Simulation summary

substitutional O on the site of a threefold N with two Si and one Ga neighbours, near the Si3N4/polar GaN interface, GaN(0001)/a-Si3N4, Ga face, interface 1, distance 1.4 Å into a-Si3N4 by DFT-HSE06 (remark: one site in one model; a metastable level; the glass itself may hold the carrier; the defect moves or rebonds away from this site; the carrier is trapped on other atoms nearby; this method missed its lab check) → (+1/0) charge transition level above the VBM of GaN 0.85 eV